formula	symmetry	theory	result
MoKP<sub>2</sub>O<sub>7</sub>	P2<sub>1</sub>/c, monoclinic	r2SCAN+U	nearest-neighbour P–O distance 1.49 Å; nearest-neighbour Mo–O distance 2.07 Å; nearest-neighbour K–O distance 2.73 Å
LaFr<sub>2</sub>F<sub>6</sub>	P-62m, hexagonal	HSE06	calculated energy gap for one spin direction 8.56 eV